First-principles data

Hf2ZrMoO8 [No. 25] by DFT-PBE → largest on-site spin moment 1.679 Bohr magnetons, direction-averaged hole mass m_h (harmonic mean) 2.110 mₑ
Li2MnSnS4 [No. 121] by DFT-PBEsol → largest on-site spin moment 4.051 Bohr magnetons
Ni4Ge3As9 [No. 8] by DFT-PBE → largest on-site spin moment 0.000 Bohr magnetons
Mn2SnO4 [Imma] by PBE+U → largest on-site spin moment 4.600 Bohr magnetons